We ran HSE06 on r2SCAN geometries on an O atom (bonded to 1 In, 1 Ga and 1 Zn; to 1 In, 1 Ga and 2 Zn without the defect; 2.70 Å from the defect) at an O vacancy (charge +2; the missing O was bonded to 3 In and 1 Ga; nearest metals Ga at 2.1 Å, In at 2.4 Å, In at 2.4 Å, In at 2.6 Å and In at 3.1 Å) in reduced-density amorphous InGaZnO₄ (ρ = 5.53 g cm⁻³) (remark: such values missed their lab check; a learned potential made the glass) and found that its quadrupole coupling C_Q of ¹⁷O is 3.11 MHz.